Calculated properties

amorphous HfO2 with 6.7 OH per nm², full inhibitor layer of (dimethylamino)dimethyl(octyl)silane (bound by SiMe2(nOct)(NMe2) + H* → SiC10H23* + C2H7N), 1.19 nm² cell, 2.5 molecules per nm² by r2SCAN+rVV10 (remark: one patch of a glass that a learned potential made; sensitive to the site; this layer may not form) → mean Si-O bond length to the surface 1.66 Å, mean charge of a molecule's largest adsorbed fragment from Bader analysis 0.84 e, change in the cell's dipole moment from the uninhibited surface (positive if its positive end points outward) 0.08 e Å